Calculated properties

SnCa₃Se₄ (Cmmm) was studied in TM (remark: doubtful), where its me* equals 0.43 m0. Cs2HgTe2 (I4/mmm) was studied in r2SCAN+D3(BJ), where its me* equals 0.42 m0. Within PBEsol+D3(BJ), AsSeBr (P6₃mc) is found to have a me* of 0.66 m0. Within DFT-PBEsol, Ga4AlP4As (Imm2) (remark: doubtful) is found to have a me* of 0.32 m0. TaCs₃Te₂Po₂ (Fmm2) was studied in DFT-PBEsol, where its me* equals 0.86 m0. ZnCaO₂ (Cmcm) was studied in DFT-PBEsol, where its me* equals 0.35 m0. ordered K₀.₅Rb₀.₅ClF (Cmcm) was studied in mBEEF, where its me* equals 1.95 m0. Within MS-PBEl, MgPbSe₂ (R3m) is found to have a me* of 0.35 m0. Within r2SCAN+D3(BJ), ScAs3Te6 (R3m) is found to have a me* of 0.14 m0. HfSnSi₂O₈ (Cmm2) was studied in DFT (LDA), where its me* equals 0.38 m0. Within DFT-PBEsol, LiY₅S₈ (I4̄) is found to have a me* of 0.55 m0. Within DFT-r2SCAN, PdCsRbC₂ (P3m1) is found to have a me* of 0.52 m0. Zn₅Ca₂O₇ (R3m) was studied in DFT-PBEsol, where its me* equals 0.23 m0. CdBe4S4Se (R3m) was studied in DFT-PBEsol (remark: doubtful), where its me* equals 0.47 m0. LiRbNa2S2 (P4mm) was studied in SOGGA11, where its me* equals 0.58 m0. Within TM, CdPb₄S₅ (I4/m) is found to have a me* of 0.21 m0.